DFT results

α-cristobalite SiO2(101) surface with 4.9 single silanol groups/nm², reaction La-O-H* + SiH(NMe2)3 → La-O-SiH(NMe2)2* + HNMe2 (next cycle's ligand exchange; following O-H* + LaCp3 → O-La(C5H5)2* + CpH and then O-La(C5H5)2* + H2O → O-La(C5H5)(OH)* + CpH and then O-La(C5H5)(OH)* + H2O → O-La(OH)2* + CpH; the grafted La is bonded to two O and two OH of the surface), 1.63 nm² cell; r²SCAN+rVV10 (remark: not checked against measurements; the reference surface relaxed to a lower form; the starting fragment isn't quite the equation's); ΔE_ads of the pre-reaction complex (negative when bound): -1.46 eV; ΔE_rxn (separated reactants → separated products): -0.93 eV